First-principles data

At the DFT-LDA level, intermetallic LaAgCuZn3 in P-6m2, No. 187 shows a density of states within about 0.2 eV of the Fermi energy of 0.511 states/eV per atom.
According to DFT-LDA, intermetallic TiTaAl in P6_3/mmc, No. 194 has a density of states within about 0.2 eV of the Fermi energy of 0.416 states/eV per atom.
According to DFT (PBEsol), intermetallic Ta3Nb5Pt2 in Amm2, No. 38 (+2.4% shear strain between [010] and [100]) has a density of states within about 0.2 eV of the Fermi energy of 1.066 states/eV per atom, an E(ε) − E(0) of 2.053 meV/atom and a shearing stress (τ) of 1.755 GPa.
At the DFT (PBEsol) level, intermetallic TaIr2Cu in I4/mmm, No. 139 shows a density of states within about 0.2 eV of the Fermi energy of 0.545 states/eV per atom, an average vF of 5.314 10⁵ m/s, a shear modulus (VRH average) of 116.8 GPa, a Young's modulus (Voigt–Reuss–Hill average) of 309.2 GPa, an elastic stiffness c11 of 391.9 GPa and an elastic stiffness c12 of 209.1 GPa.
At the WC level, intermetallic TaIr3 in P6_3/mmc, No. 194 shows a density of states within about 0.2 eV of the Fermi energy of 0.362 states/eV per atom.
According to TM, intermetallic Nb5Cu in P4/mmm, No. 123 has a density of states within about 0.2 eV of the Fermi energy of 1.002 states/eV per atom.
At the HSE06 hybrid DFT level, LaCo2Ga2 in I4/mmm shows a density of states within about 0.2 eV of the Fermi energy of 0.346 states/eV per atom, a shear modulus (VRH average) of 52.20 GPa, a Young's modulus (Voigt–Reuss–Hill average) of 132.3 GPa, an elastic stiffness c11 of 201.8 GPa, an elastic stiffness c12 of 65.92 GPa and an elastic stiffness c13 of 55.22 GPa.
At the HSE06 hybrid DFT level, intermetallic HfTiZrSn in P4mm, No. 99 shows a density of states within about 0.2 eV of the Fermi energy of 0.876 states/eV per atom and an average vF of 3.371 10⁵ m/s.
According to r²SCAN+rVV10, intermetallic Mo3Cr in Immm, No. 71 has a density of states within about 0.2 eV of the Fermi energy of 0.611 states/eV per atom and an average vF of 6.370 10⁵ m/s.
According to rVV10, intermetallic Na2IrNi in R3m, No. 160 has a density of states within about 0.2 eV of the Fermi energy of 0.926 states/eV per atom, an average vF of 1.714 10⁵ m/s, a spin polarisation in the vicinity of the Fermi level of -66.27 % and a maximum local spin moment of 0.608 μ_B.
At the BLYP level, intermetallic BaPtCu in P-6m2, No. 187 shows a density of states within about 0.2 eV of the Fermi energy of 0.366 states/eV per atom and an average vF of 6.496 10⁵ m/s.
At the HSE06 hybrid DFT level, the lanthanum cobalt gallium boride LaCo2Ga2B in P4/mmm, No. 123 (+2.25% shear strain between [100] and [001]) shows a density of states within about 0.2 eV of the Fermi energy of 0.269 states/eV per atom, a spin polarisation in the vicinity of the Fermi level of 61.99 %, a maximum local spin moment of 1.398 μ_B, an E(ε) − E(0) of 2.041 meV/atom and a shearing stress (τ) of 1.896 GPa.
According to r2SCAN meta-GGA, NbAu4 in I4/m (-2.4% uniaxial strain along [001], other dimensions held) has a density of states within about 0.2 eV of the Fermi energy of 0.893 states/eV per atom, an E(ε) − E(0) of 6.789 meV/atom and an axial stress under uniaxial loading (tensile positive) of -5.175 GPa.
According to DFT-LDA, intermetallic HfMo in Cmm2, No. 35 has a density of states within about 0.2 eV of the Fermi energy of 1.101 states/eV per atom.
According to DFT (PBEsol), intermetallic TiMnRhPb in F-43m, No. 216 has a density of states within about 0.2 eV of the Fermi energy of 0.442 states/eV per atom, an average vF of 1.520 10⁵ m/s, a shear modulus (VRH average) of 75.71 GPa, a Young's modulus (Voigt–Reuss–Hill average) of 200.4 GPa, an elastic stiffness c11 of 277.8 GPa and an elastic stiffness c12 of 144.4 GPa.
At the SG4 level, intermetallic BaMg2Cu2 in I4/mmm, No. 139 shows a density of states within about 0.2 eV of the Fermi energy of 0.578 states/eV per atom.
At the DFT-LDA level, the cesium lithium cadmium fluoride CsLiCdF6 in P312, No. 149 shows a density of states within about 0.2 eV of the Fermi energy of 1.099 states/eV per atom.
According to MS2, AgY4Ga3 in P4/mmm has a density of states within about 0.2 eV of the Fermi energy of 0.558 states/eV per atom.
According to r2SCAN meta-GGA, the hafnium gallium carbide Hf2GaC in R3m, No. 160 has a density of states within about 0.2 eV of the Fermi energy of 0.240 states/eV per atom and an average vF of 6.428 10⁵ m/s.
At the r²SCAN+D3(BJ) level, LiSnAs in P63mc shows a density of states within about 0.2 eV of the Fermi energy of 0.239 states/eV per atom.
At the DFT-LDA level, delafossite PdCoO2 in R-3m, No. 166 (+1.5% uniaxial strain along [1-100]) shows a density of states within about 0.2 eV of the Fermi energy of 0.170 states/eV per atom and an average vF of 5.065 10⁵ m/s.
At the DFT (PBEsol) level, intermetallic AuMgBi in P3m1, No. 156 shows a density of states within about 0.2 eV of the Fermi energy of 0.380 states/eV per atom, an average vF of 8.350 10⁵ m/s, a shear modulus (VRH average) of 8.21 GPa, a Young's modulus (Voigt–Reuss–Hill average) of 23.29 GPa, an elastic stiffness c11 of 80.26 GPa and an elastic stiffness c12 of 35.71 GPa.
At the HSE06 hybrid DFT level, GaAlNAs in P3m1, No. 156 shows a density of states within about 0.2 eV of the Fermi energy of 0.046 states/eV per atom.
According to WC, intermetallic HfAgNiAl in P6_3mc, No. 186 (on the lattice of HfPdNiAl) has a density of states within about 0.2 eV of the Fermi energy of 0.593 states/eV per atom.
According to HISS+SOC, intermetallic BaCa in Fd-3m, No. 227 (remark: doubtful) has a density of states within about 0.2 eV of the Fermi energy of 1.064 states/eV per atom and an average vF of 2.458 10⁵ m/s.
At the AM05 level, intermetallic MgHfGa6 in P4/mmm, No. 123 shows a density of states within about 0.2 eV of the Fermi energy of 0.348 states/eV per atom.
According to r2SCAN meta-GGA, intermetallic Sr2Rh3Zn in R-3m, No. 166 has a density of states within about 0.2 eV of the Fermi energy of 0.767 states/eV per atom, an unscreened plasma energy averaged over polarisation directions of 3.095 eV, a ħω_p,ab of 3.567 eV, an ωp ∥ c of 1.814 eV, a (ρλ)_avg over directions of 21.80 10⁻¹⁶ Ω m² and a basal-plane ρλ of 16.74 10⁻¹⁶ Ω m².
According to r2SCAN meta-GGA, the titanium nickel silicide TiNiSi4 in P4/mmm, No. 123 has a density of states within about 0.2 eV of the Fermi energy of 0.353 states/eV per atom, an unscreened plasma energy averaged over polarisation directions of 3.938 eV, a ħω_p,ab of 3.847 eV, an ωp ∥ c of 4.114 eV, a (ρλ)_avg over directions of 16.54 10⁻¹⁶ Ω m² and a basal-plane ρλ of 18.08 10⁻¹⁶ Ω m².
At the r²SCAN+D3(BJ)-ATM level, MoNbCN in P2_1/m, No. 11 (on the lattice of TiNbCN) shows a density of states within about 0.2 eV of the Fermi energy of 0.391 states/eV per atom.
According to HSE06 hybrid DFT, intermetallic V2Mn3 in I4/mmm, No. 139 (remark: doubtful: a missing or small moment may come from starting with too little spin, or none) has a density of states within about 0.2 eV of the Fermi energy of 0.478 states/eV per atom.
At the LAK level, intermetallic Ta2W3Ru4 in P-3m1, No. 164 (on the lattice of Ta2W3Mo4) (remark: doubtful) shows a density of states within about 0.2 eV of the Fermi energy of 0.980 states/eV per atom.
According to r2SCAN meta-GGA, intermetallic Li2PtIn in F-43m, No. 216 has a density of states within about 0.2 eV of the Fermi energy of 0.338 states/eV per atom, an average vF of 9.203 10⁵ m/s, an unscreened plasma energy averaged over polarisation directions of 7.201 eV and a (ρλ)_avg over directions of 9.464 10⁻¹⁶ Ω m².